First-principles data

Calculations on CoSi2 (Fm-3m) (CaF2-type, under uniaxial tensile stress along [221]) with r2SCAN yield a shortest Si-Si distance among the unstrained crystal's neighbours, at the first peak of stress of 2.5 Å, a maximum Si–Si bond length at the first stress maximum, over bonds of the unstrained crystal of 2.88 Å, a shortest Co-Si distance among the unstrained crystal's neighbours, at the first peak of stress of 2.31 Å and a d_max(Co–Si) at the first stress peak, over neighbour pairs of the unstrained crystal of 2.38 Å.